{"formula": "Sr3Ga3Ge2TaO14", "sg": "P321", "case": "neutral O vacancy (next to 1 Ga and 1 Ge), 46-atom cell", "xc": "r2SCAN", "average outward breathing displacement of the defect's nearest neighbours [angstrom]": -0.298, "largest displacement magnitude among host-lattice atoms [angstrom]": 0.351}
{"formula": "Ge₂Si₃C₂", "sg": "Cm, No. 8", "case": "neutral vacant carbon site (VC) (site 2 of 4), supercell of 42 atoms", "xc": "r2SCAN", "average outward breathing displacement of the defect's nearest neighbours [angstrom]": -0.272, "largest displacement magnitude among host-lattice atoms [angstrom]": 1.362}